Relaxed structures from a DFT study of Cu on Ga's site in Ga7AlAs8 (F-43m)

They can include metastable forms and reference structures, such as a clean host or a free molecule. Learned potentials proposed many of the starting structures, and made any amorphous part.

A periodic cell (Al4As32CuGa27, charge +1, net moment 1 μB), relaxed in DD-RSH-CAM:
64
Lattice="0 11.3396 0 -11.3396 0 0 0 0 11.3396" pbc="T T T"
Al -0.015 5.662 0.012
Ga -2.831 8.508 0
Al -5.676 11.326 0.012
Cu -0.006 11.333 0.004
As -7.101 1.418 1.394
As -1.412 1.36 1.384
As -9.921 4.239 1.393
As -4.255 4.249 1.417
As -7.092 7.084 1.417
As -1.42 7.085 1.418
As -9.979 9.927 1.385
As -4.256 9.92 1.418
Ga -8.523 0.019 2.808
Ga -2.83 0.01 2.827
Ga -11.321 2.818 2.807
Ga -5.672 2.831 2.827
Ga -8.508 5.667 2.827
Ga -2.832 5.676 2.834
Ga -11.33 8.51 2.828
Ga -5.664 8.507 2.834
As -4.257 1.414 4.25
As -1.422 4.242 4.242
As -7.089 4.25 4.242
As -9.924 7.084 4.249
As -7.098 9.917 4.241
As -1.419 9.922 4.243
As -9.938 1.402 4.259
As -4.266 7.074 4.262
Ga -5.668 0.022 5.674
Ga -8.5 2.841 5.665
Ga -2.825 2.83 5.671
Ga -11.316 5.673 5.673
Al -5.674 5.664 5.672
Ga -8.51 8.515 5.673
Ga -2.826 8.513 5.661
Al -0.014 11.327 5.67
As -7.092 1.416 7.082
As -1.399 1.419 7.088
As -9.925 4.248 7.082
As -4.251 4.252 7.077
As -7.086 7.088 7.076
As -1.425 7.093 7.094
As -9.922 9.943 7.088
As -4.246 9.915 7.093
Ga -2.81 0.032 8.527
Ga -8.522 0.051 8.527
Ga -11.289 2.817 8.527
Ga -5.67 2.844 8.496
Ga -8.496 5.671 8.495
Ga -2.825 5.665 8.509
Ga -11.307 8.529 8.527
Ga -5.675 8.515 8.509
As -4.279 1.408 9.93
As -1.403 4.242 9.916
As -7.091 4.251 9.914
As -9.933 7.06 9.932
As -4.253 7.088 9.91
As -7.097 9.938 9.917
As -9.992 1.347 9.973
As -1.41 9.929 9.964
Ga -8.526 2.813 11.283
Ga -2.819 2.825 11.327
Ga -5.669 5.671 11.317
Ga -8.515 8.521 11.326

A periodic cell (Al4As32CuGa27, net moment 2 μB), relaxed in DD-RSH-CAM:
64
Lattice="0 11.3396 0 -11.3396 0 0 0 0 11.3396" pbc="T T T"
Al -0.012 5.659 0.011
Al -5.68 11.329 0.011
As -7.101 1.42 1.399
As -1.401 1.367 1.397
As -9.919 4.239 1.399
As -4.25 4.25 1.416
As -7.091 7.089 1.417
As -1.415 7.09 1.413
As -9.972 9.938 1.397
As -4.25 9.925 1.413
Ga -8.525 0.008 2.813
Ga -2.831 0.013 2.827
Ga -11.332 2.816 2.812
Ga -5.673 2.827 2.824
Ga -8.512 5.666 2.824
Ga -2.83 5.676 2.827
Ga -11.327 8.51 2.828
Ga -5.664 8.509 2.828
As -1.42 4.248 4.247
As -7.085 4.254 4.242
As -7.092 9.918 4.246
As -1.419 9.922 4.247
As -9.932 1.408 4.264
As -4.257 1.417 4.252
As -9.922 7.084 4.252
As -4.266 7.073 4.258
Ga -5.671 0.013 5.671
Ga -8.501 2.839 5.666
Ga -2.827 2.827 5.67
Ga -11.325 5.67 5.671
Al -5.677 5.662 5.671
Ga -8.513 8.513 5.671
Ga -2.834 8.506 5.659
Al -0.012 11.328 5.671
As -7.085 1.419 7.083
As -1.4 1.418 7.091
As -9.921 4.255 7.084
As -4.25 4.253 7.078
As -7.087 7.089 7.078
As -1.425 7.091 7.091
As -9.922 9.941 7.091
As -4.249 9.915 7.091
Ga -2.815 0.009 8.52
Ga -8.526 0.051 8.522
Ga -11.289 2.813 8.522
Ga -5.667 2.838 8.5
Ga -8.503 5.673 8.5
Ga -2.83 5.662 8.508
Ga -11.33 8.524 8.519
Ga -5.678 8.51 8.508
As -4.268 1.404 9.932
As -1.401 4.242 9.917
As -7.088 4.253 9.916
As -9.937 7.071 9.933
As -4.253 7.087 9.915
As -7.096 9.94 9.918
As -9.979 1.36 9.97
As -1.403 9.936 9.963
Ga -8.529 2.811 11.282
Ga -2.815 2.816 11.327
Ga -5.671 5.669 11.317
Ga -8.524 8.525 11.326
Ga -2.829 8.511 11.325
Cu -0.005 11.335 11.338

A periodic cell (Al4As32CuGa27, charge -1, net moment 1 μB), relaxed in DD-RSH-CAM:
64
Lattice="0 11.3396 0 -11.3396 0 0 0 0 11.3396" pbc="T T T"
Ga -2.846 2.845 0.005
Ga -8.497 8.494 0.003
Cu -0.006 11.336 0.023
As -7.095 1.417 1.4
As -1.438 1.425 1.377
As -9.923 4.245 1.402
As -4.265 4.263 1.409
As -7.077 7.078 1.409
As -1.412 7.085 1.406
As -9.917 9.903 1.375
As -4.253 9.929 1.406
Ga -2.827 0.034 2.808
Ga -5.674 2.828 2.823
Ga -0.033 2.822 2.803
Ga -8.512 5.667 2.822
Ga -2.834 5.674 2.826
Ga -11.306 8.512 2.806
Ga -5.665 8.507 2.827
Ga -8.521 11.309 2.801
As -9.943 1.398 4.227
As -7.091 4.25 4.245
As -9.927 7.082 4.25
As -7.084 9.926 4.25
As -1.403 9.936 4.223
As -4.259 1.414 4.25
As -1.415 4.258 4.252
As -4.257 7.082 4.257
Ga -8.52 2.819 5.646
Ga -2.821 8.52 5.648
Ga -5.665 0 5.669
Ga -2.831 2.828 5.665
Al -5.677 5.663 5.662
Ga 0 5.676 5.67
Ga -8.51 8.509 5.664
Al -0.005 11.336 5.665
As -7.091 1.413 7.07
As -1.407 1.416 7.087
As -9.926 4.249 7.069
As -4.255 4.258 7.074
As -7.082 7.085 7.075
As -1.413 7.105 7.084
As -9.924 9.932 7.086
As -4.236 9.928 7.085
Ga -8.517 0.033 8.513
Ga -11.306 2.823 8.514
Ga -5.671 2.828 8.492
Ga -8.51 5.667 8.492
Ga -2.827 5.673 8.495
Ga -5.666 8.513 8.495
Ga -0.009 8.525 8.529
Ga -2.814 11.33 8.53
As -9.933 1.406 9.932
As -4.266 1.415 9.927
As -7.076 4.262 9.911
As -1.413 4.251 9.914
As -9.925 7.072 9.925
As -4.251 7.089 9.911
As -7.089 9.927 9.914
As -1.398 9.939 9.956
Ga -8.51 2.83 11.294
Ga -5.666 5.676 11.326
Al -0.005 5.659 11.337
Ga -2.827 8.513 11.314
Al -5.68 11.335 11.337

A periodic cell (Al4As32CuGa27, charge -2), relaxed in DD-RSH-CAM:
64
Lattice="0 11.3396 0 -11.3396 0 0 0 0 11.3396" pbc="T T T"
Ga -2.816 2.811 0.045
Al -0.009 5.66 0.003
Ga -8.529 8.524 0.045
Al -5.679 11.332 0.003
Cu -0.013 11.327 0.009
As -7.1 1.413 1.411
As -1.371 1.39 1.367
As -9.926 4.24 1.41
As -4.256 4.262 1.416
As -7.078 7.083 1.415
As -1.405 7.112 1.401
As -4.229 9.934 1.4
As -9.95 9.969 1.367
Ga -2.804 0.064 2.798
Ga -5.674 2.829 2.825
Ga -0.048 2.812 2.811
Ga -8.511 5.666 2.825
Ga -2.822 5.687 2.818
Ga -11.276 8.536 2.799
Ga -5.653 8.517 2.818
Ga -8.529 11.292 2.811
As -9.939 1.401 4.244
As -1.406 9.934 4.223
As -4.26 1.417 4.257
As -7.09 4.25 4.254
As -1.419 4.262 4.253
As -9.922 7.08 4.256
As -4.26 7.08 4.255
As -7.078 9.92 4.252
Ga -2.823 8.517 5.648
Ga -5.674 0.004 5.669
Ga -8.519 2.821 5.664
Ga -2.829 2.829 5.67
Ga -11.335 5.667 5.669
Al -5.676 5.663 5.672
Ga -8.51 8.511 5.67
Al -0.008 11.332 5.674
As -7.093 1.41 7.087
As -1.415 1.412 7.096
As -9.93 4.247 7.087
As -4.259 4.25 7.087
As -7.09 7.081 7.086
As -1.419 7.084 7.073
As -9.928 9.925 7.097
As -4.256 9.921 7.073
Ga -8.541 0.047 8.538
Ga -11.292 2.798 8.538
Ga -5.67 2.821 8.515
Ga -8.52 5.67 8.514
Ga -2.829 5.667 8.506
Ga -5.674 8.511 8.505
Ga -0.048 8.523 8.525
Ga -2.816 11.291 8.525
As -4.249 1.402 9.934
As -7.092 4.249 9.926
As -1.417 4.239 9.923
As -9.938 7.09 9.935
As -4.261 7.08 9.918
As -7.1 9.923 9.923
As -1.37 9.969 9.946
As -9.985 1.354 9.981
Ga -8.541 2.798 11.287
Ga -5.673 5.667 11.332
Ga -2.803 8.536 11.271
